Computed values

We ran vdW-DF2 on a neutral V_O center (site 2 of 4) in FeAsO4 (P-1) (vs. pure elements, 36 atoms/cell) (remark: doubtful: it includes the strain energy of another functional's geometry) and found that its formation energy is 1.8 eV.
We ran r2SCAN+D3(BJ)-ATM on a neutral V_Zn center in Sc3Cu2Zn3 (P-62m) (vs. pure elements, 24 atoms/cell) and found that its formation energy is 1.6 eV.